Calculated properties

- amorphous InGaO_x (In/Ga = 2/1), In atom (bonded to 5 O; 3.60 Å from the defect) at interstitial H (charge -1; as a hydroxyl; nearest metals In at 2.6 Å, In at 2.8 Å, In at 2.8 Å, In at 2.8 Å and Ga at 2.8 Å): LAK on r2SCAN geometries (remark: such values missed their lab check, which had only other elements; a learned potential made the glass; metals trap two of the electrons, and in HSE06 such forms are almost never as stable as charge +1; includes a lasting rearrangement of the glass) ¹¹⁵In quadrupolar coupling constant C_Q -108 MHz
- amorphous In-Ga-Zn oxide (In:Ga:Zn = 3:1:1), In atom (bonded to 6 O; 2.60 Å from the defect) at an O vacancy holding two H (charge +2; as one H on metal and a hydroxyl; the missing O was bonded to 1 In and 2 Ga; nearest metals Ga at 1.9 Å, Ga at 2.2 Å, In at 2.8 Å, In at 3.4 Å and In at 3.5 Å): LAK on r2SCAN geometries (remark: such values missed their lab check, which had only other elements; a learned potential made the glass) ¹¹⁵In quadrupolar coupling constant C_Q 322 MHz
- amorphous InZnO_x (In/Zn = 2/1), In atom (bonded to 5 O; to 6 O without the defect; 2.34 Å from the defect) at an O vacancy holding two H (charge +2; as one H on metal and a hydroxyl; the missing O was bonded to 4 In; nearest metals In at 2.1 Å, In at 2.3 Å, In at 2.3 Å, In at 2.7 Å and Zn at 3.7 Å): LAK on r2SCAN geometries (remark: such values missed their lab check, which had only other elements; a learned potential made the glass) ¹¹⁵In quadrupolar coupling constant C_Q -146 MHz
- amorphous InZnO_x (In/Zn = 5/1), In atom (bonded to 6 O at 2.05 to 2.33 Å), defect-free, melt-quenched sample 7: r²SCAN (remark: such values missed their lab check, which had only other elements; a learned potential made the glass; the sign means little, as η is near 1) ¹¹⁵In quadrupolar coupling constant C_Q 162 MHz, quadrupole asymmetry parameter η 0.99
- amorphous indium gallium zinc oxide with an atomic ratio of In:Ga:Zn = 2:3:1, In atom (bonded to 6 O; to 5 O without the defect; 2.80 Å from the defect) at interstitial H (charge -1; as a hydroxyl; nearest metals Ga at 2.3 Å, In at 2.8 Å, In at 2.8 Å, In at 2.9 Å and Ga at 2.9 Å): LAK on r2SCAN geometries (remark: such values missed their lab check, which had only other elements; a learned potential made the glass; metals trap two of the electrons, and in HSE06 such forms are almost never as stable as charge +1; includes a lasting rearrangement of the glass) ¹¹⁵In quadrupolar coupling constant C_Q -328 MHz
- amorphous indium gallium zinc oxide with an atomic ratio of In:Ga:Zn = 5:1:6, In atom (bonded to 6 O and 1 H; to 6 O without the defect; 2.08 Å from the defect) at interstitial H (charge -1; as H on metal; nearest metals In at 1.9 Å, In at 2.1 Å, Zn at 2.7 Å, Zn at 2.9 Å and In at 3.1 Å): r²SCAN (remark: such values missed their lab check, which had only other elements; a learned potential made the glass; usually not the lowest form at this charge) ¹¹⁵In quadrupolar coupling constant C_Q 265 MHz, quadrupole asymmetry parameter η 0.54
- amorphous InGaO_x (In/Ga = 3/1), In atom (bonded to 6 O at 2.14 to 2.27 Å), defect-free, melt-quenched sample 5: HSE06 on r2SCAN geometries (remark: such values missed their lab check, which had only other elements; a learned potential made the glass) ¹¹⁵In quadrupolar coupling constant C_Q 135 MHz
- amorphous indium gallium zinc oxide with an atomic ratio of In:Ga:Zn = 10:1:1, In atom (bonded to 5 O; 2.97 Å from the defect) at interstitial H (charge -1; as a hydroxyl; nearest metals In at 2.7 Å, In at 2.8 Å, In at 2.8 Å, In at 3.0 Å and In at 3.0 Å): HSE06 on r2SCAN geometries (remark: such values missed their lab check, which had only other elements; a learned potential made the glass; metals trap two of the electrons, and in HSE06 such forms are almost never as stable as charge +1; includes a lasting rearrangement of the glass) ¹¹⁵In quadrupolar coupling constant C_Q 209 MHz
- amorphous InGaO_x (In/Ga = 1/1), In atom (bonded to 5 O and 1 H; to 6 O without the defect; 2.24 Å from the defect) at an O vacancy holding one H (charge -1; as H on metal; the missing O was bonded to 2 In and 1 Ga; nearest metals Ga at 1.9 Å, In at 2.3 Å, In at 2.5 Å, In at 3.6 Å and Ga at 3.7 Å): r²SCAN (remark: such values missed their lab check, which had only other elements; a learned potential made the glass; it may ionize in a larger cell; metals trap two of the electrons, and in HSE06 such forms are almost never as stable as charge +1) ¹¹⁵In quadrupolar coupling constant C_Q -353 MHz, quadrupole asymmetry parameter η 0.67
- amorphous In2O3 (a-In2O3), In atom (bonded to 6 O at 2.11 to 2.35 Å) (the higher in coupling of 2 such), defect-free, melt-quenched sample 5: r²SCAN (remark: such values missed their lab check, which had only other elements; a learned potential made the glass) ¹¹⁵In quadrupolar coupling constant C_Q 202 MHz, quadrupole asymmetry parameter η 0.76
- amorphous indium gallium zinc oxide with an atomic ratio of In:Ga:Zn = 3:2:1, In atom (bonded to 6 O; 3.84 Å from the defect) at an O vacancy holding two H (charge 0; as two H on metals; the missing O was bonded to 1 In, 1 Ga and 1 Zn; nearest metals Ga at 1.8 Å, Zn at 1.9 Å, In at 2.2 Å, Ga at 3.2 Å and Ga at 3.5 Å): HSE06 on r2SCAN geometries (remark: such values missed their lab check, which had only other elements; a learned potential made the glass) ¹¹⁵In quadrupolar coupling constant C_Q -208 MHz
- amorphous In-Ga oxide (In:Ga = 1:2), In atom (bonded to 5 O; 3.00 Å from the defect) at an O vacancy (charge +2; the missing O was bonded to 2 In and 1 Ga; nearest metals Ga at 2.0 Å, In at 2.1 Å, In at 2.5 Å, In at 3.0 Å and In at 3.2 Å): LAK on r2SCAN geometries (remark: such values missed their lab check, which had only other elements; a learned potential made the glass) ¹¹⁵In quadrupolar coupling constant C_Q -121 MHz
- amorphous In-Ga-Zn oxide (In:Ga:Zn = 4:1:1), In atom (bonded to 5 O at 2.00 to 2.25 Å), defect-free, quenched sample 5: HSE06 on r2SCAN geometries (remark: such values missed their lab check, which had only other elements; a learned potential made the glass; the sign means little, as η is near 1) ¹¹⁵In quadrupolar coupling constant C_Q -317 MHz
- amorphous In-Ga-Zn oxide (In:Ga:Zn = 2:1:3), In atom (with a share of the trapped electrons; neighbours O at 2.21, 2.22, 2.23, 2.27 and 2.46 Å; nearest metal Ga at 3.02 Å; 5.73 Å from the defect) at an O vacancy holding one H (charge -1; as H on metal; the missing O was bonded to 2 In and 2 Zn; nearest metals Zn at 1.8 Å, Zn at 1.9 Å, In at 2.4 Å, In at 3.1 Å and Zn at 3.5 Å): HSE06 on r2SCAN geometries (remark: such values missed their lab check, which had only other elements; a learned potential made the glass; the structure isn't a minimum in HSE06; it may ionize in a larger cell; metals trap two of the electrons, and in HSE06 such forms are almost never as stable as charge +1) ¹¹⁵In quadrupolar coupling constant C_Q 176 MHz, quadrupole asymmetry parameter η 0.08
- amorphous indium gallium zinc oxide with an atomic ratio of In:Ga:Zn = 1:1:4, In atom (bonded to 5 O at 2.07 to 2.19 Å), defect-free, melt-quenched sample 5: r²SCAN (remark: such values missed their lab check, which had only other elements; a learned potential made the glass) ¹¹⁵In quadrupolar coupling constant C_Q 94 MHz, quadrupole asymmetry parameter η 0.76
- amorphous indium gallium zinc oxide with an atomic ratio of In:Ga:Zn = 2:1:2, In atom (bonded to 6 O; 3.28 Å from the defect) at interstitial H (charge +1; as a hydroxyl; nearest metals In at 2.5 Å, In at 2.5 Å, In at 2.7 Å, Zn at 3.0 Å and In at 3.3 Å): HSE06 on r2SCAN geometries (remark: such values missed their lab check, which had only other elements; a learned potential made the glass) ¹¹⁵In quadrupolar coupling constant C_Q -152 MHz
- amorphous In-Zn oxide (In:Zn = 1:1), In atom (bonded to 5 O; 3.71 Å from the defect) at interstitial H (charge -1; as H on metal; nearest metals In at 1.8 Å, In at 1.9 Å, Zn at 2.9 Å, Zn at 3.0 Å and Zn at 3.2 Å): LAK on r2SCAN geometries (remark: such values missed their lab check, which had only other elements; a learned potential made the glass; usually not the lowest form at this charge) ¹¹⁵In quadrupolar coupling constant C_Q 130 MHz
- amorphous InGaZnO4 (a-InGaZnO4), In atom (bonded to 6 O; 3.53 Å from the defect) at an O vacancy with one H 3.5 Å away (charge -1; as H on metal; the missing O was bonded to 3 In and 1 Ga; the metals nearest to the vacant site are In at 1.6 Å, In at 1.8 Å, In at 2.2 Å, Zn at 3.5 Å and Ga at 3.6 Å): HSE06 on r2SCAN geometries (remark: such values missed their lab check, which had only other elements; a learned potential made the glass; metals trap two of the electrons, and in HSE06 such forms are almost never as stable as charge +1) ¹¹⁵In quadrupolar coupling constant C_Q 283 MHz